First-principles data

Task: estimate the HSE06 on r2SCAN geometries result for an O atom (bonded to 1 In and 2 Zn; to 1 In and 3 Zn without the defect; 2.76 Å from the defect) at an O vacancy (charge +2; the missing O was bonded to 1 In, 1 Ga and 1 Zn; nearest metals Zn at 2.0 Å, In at 2.3 Å, Ga at 2.5 Å, Zn at 3.1 Å and In at 3.3 Å) in amorphous InGaZnO₄ generated with a cooling rate of 270 K/ps (remark: such values missed their lab check; a learned potential made the glass; the sign means little, as η is near 1).
Answer: oxygen-17 quadrupolar coupling C_Q -5.62 MHz